DFT results

double perovskite SmSr₂SbO₆, temp. 600 K by DFT-r2SCAN -> cubic-to-harmonic force ratio in percent at classical thermal displacements 20, 4ph percentage of the scattering rate of heat-carrying modes 17, off-diagonal contribution to lattice thermal conductivity in percent 33
AgGaOS in P21/c by DFT-r2SCAN -> spontaneous polarization P_s 0.0 μC/cm2
CdCl₂ (cadmium chloride) in R-3m, No. 166, temp. 300 K by r2SCAN+rVV10 -> a-axis lattice thermal conductivity 3.6 W/(m K), lattice thermal conductivity κ_l in the b direction 3.6 W/(m K), LTC along the c-axis 0.89 W/(m K)
Be2Si2AsP3 in C2 by DFT-r2SCAN (remark: signs depend on the cell's orientation) -> d34 -1.4 pC/N, d36 -1.3 pC/N
IrPtBaO₆ in P312, No. 149 by r2SCAN and HSE06 -> maximum longitudinal piezoelectric stress coefficient 0.17 C/m2, maximum longitudinal piezoelectric strain coefficient 3.1 pC/N, maximum shear piezoelectric coefficient d 7.1 pC/N, hydrostatic d coefficient magnitude 0.0 pC/N, effective g_33 along the optimum direction 23.5 mV m/N, highest thickness coupling coefficient k_t² 0.1 %
IrYSi₃ in I4mm, No. 107 by r2SCAN+SOC (remark: The undoped crystal's own electrons and holes change the coefficient by 10 μV/K or more up to 10²¹ per cm³ at 300 K, up to 10²¹ at 600 K and up to 10²¹ at 900 K, and the second set's often at heavier doping and lower temperature too. Those values hang on the overlap, and on giving electrons and holes the same relaxation time. HSE06 gives these bands no gap) -> Seebeck coefficient α at room temperature without doping 2 μV K⁻¹, Seebeck coefficient α at 600 K without doping 3 μV K⁻¹, Seebeck coefficient α at 900 K without doping 4 μV K⁻¹
MgRb₆S₄ in P6₃mc, No. 186 by r2SCAN+rVV10 -> one-dimensional rms displacement of Rb atoms at 0 K 0.055 angstrom, one-dimensional rms displacement of Mg atoms at 0 K 0.059 angstrom, one-dimensional rms displacement of S atoms at 0 K 0.060 angstrom
MgInGaSe4 in I-4 by r2SCAN+rVV10 and r2SCAN (remark: signs depend on the cell's orientation) -> e14 coefficient -0.20 C/m2, e15 coefficient 0.04 C/m2, e31 coefficient 0.03 C/m2, e36 coefficient -0.22 C/m2
Hg₃TeSe₂ in Cc, No. 9 by r2SCAN+rVV10 -> minimum mercury–selenium bond distance d_min 2.65 angstrom, minimum mercury–tellurium bond distance d_min 2.80 angstrom
CrGaNiO₄ in Imma, No. 74 by r2SCAN+U and HSE06 -> ε_∞ 4.26, ε_0 − ε_∞ 4.81, refractive index n 2.06, Δn 0.050, sub-gap reflectivity R 0.121, optical polarizability 8.80 Å³ per formula unit
BaLaMgNbO6 in F-43m by DFT-r2SCAN -> minimum niobium–oxygen bond distance d_min 1.98 angstrom, minimum magnesium–oxygen bond distance d_min 2.05 angstrom, minimum barium–oxygen bond distance d_min 2.84 angstrom, minimum lanthanum–oxygen bond distance d_min 2.84 angstrom
NiAgF₆ in R-3, No. 148 by r2SCAN+U -> mean onsite force constant of the silver atoms 310 N/m, mean onsite force constant of the nickel atoms 460 N/m, mean onsite force constant of the fluorine atoms 114 N/m